Calculated properties

r²SCAN+rVV10 on rescaled r²SCAN geometries predicts that C trapped at a vacancy in cubic tungsten (Pm3̄n) (the lowest of the inequivalent W sites) (remark: not checked against measurements) has a log10 of the vacancies per host atom needed to trap half of the C (100 °C) of -25.9, a log10 of the vacancies per host atom needed to trap half of the C (400 °C) of -14.3 and a log10 of the vacancies per host atom needed to trap half of the C (800 °C) of -8.9. r2SCAN meta-GGA predicts that C trapped at a vacancy of Al in Mo3Al (Pm-3n) (remark: not checked against measurements) has a log10 of the vacancies per host atom needed to trap half of the C (100 °C) of -27.6, a log10 of the vacancies per host atom needed to trap half of the C (400 °C) of -15.8 and a log10 of the vacancies per host atom needed to trap half of the C (800 °C) of -10.3. r2SCAN meta-GGA predicts that C trapped at a vacancy of Mo in MoP (P-6m2) (remark: not checked against measurements) has a log10 of the vacancies per host atom needed to trap half of the C (100 °C) of -23.7, a log10 of the vacancies per host atom needed to trap half of the C (400 °C) of -13.1 and a log10 of the vacancies per host atom needed to trap half of the C (800 °C) of -8.2. r2SCAN meta-GGA predicts that C trapped at a vacancy of N in trigonal diniobium nitride (P3̄1m) (the lowest of the inequivalent N sites) (remark: not checked against measurements; the lowest interstitial has a host atom off its site, which may take a high barrier to reach; in the undisturbed crystal it would dissolve less, bind to vacancies more strongly and perhaps move faster) has a log10 of the vacancies per host atom needed to trap half of the C (100 °C) of -26.9, a log10 of the vacancies per host atom needed to trap half of the C (400 °C) of -14.8 and a log10 of the vacancies per host atom needed to trap half of the C (800 °C) of -9.2.